DFT results

r2SCAN+rVV10, averaged at 300 K predicts that Ga3P3Se2S10 (P1) has a mean hole mass of 1.67 mₑ.
r2SCAN gives Li2CoIn (I-4m2) a formation energy of -0.05 eV/atom.